| formula | space group | case | theory | remark | result |
|---|---|---|---|---|---|
| surface-hydroxylated (0001) α-Al2O3 (areal density of bridging OH = 15.3 nm⁻²) | - | F atom (in F4W; bonded to W; one of 4 alike) of the adsorbed product of the step O-H* + O-WF5* → (O)2WF4* + HF (earlier: WF6 binds at O-H and loses F as HF), coverage 0.73 per nm² | r2SCAN on r2SCAN+rVV10 geometries | the product may have lower forms | ground-state QTAIM charge of F -0.62 e; Bader atomic charge q(F) in the core-hole final state, hole charge counted 0.04 e; increase in the adsorbate's Bader electron population with the core hole (an overestimate of the charge transfer) 0.33; spread of initial-state F 1s binding-energy shifts over like sites (maximum minus minimum) 0.20 eV |
| a-InZnO (In:Zn = 2:1) | - | O atom (bonded to 1 In and 3 Zn; 3.61 Å from the defect) at interstitial H (charge +1; as a hydroxyl; nearest metals In at 2.6 Å, In at 2.7 Å, In at 2.7 Å, Zn at 2.8 Å and In at 2.9 Å) | LAK on r2SCAN geometries | such values missed their lab check; a learned potential made the glass; includes a lasting rearrangement of the glass | oxygen-17 quadrupolar coupling C_Q -2.73 MHz |
| an extra V atom in amorphous Pd80Si20 | - | relaxed from the largest voids, mean over sites | PBEsol on r2SCAN geometries | not checked against measurements; a learned potential made the glass | incorporation energy with respect to bulk V 0.28 eV; solution energy at the saddle point of the lowest-barrier hop, relative to bulk V 1.22 eV |
| rutile GeO2 | P42/mnm | Ir on Ge's site, with the pure elements as reservoirs | r2SCAN with HSE06 band edges | not checked against measurements | defect formation energy at mid-gap 3.29 eV; most stable charge state with the Fermi level at midgap 0.00 e |